When a free-standing 2D crystal of W2SnTe2S2Se2 is calculated with DFT-PBEsol (remark: doubtful), the energy of mixing from W2SnS4Se2 and W2SnTe4Se2 as such sheets is -15.36 meV/atom.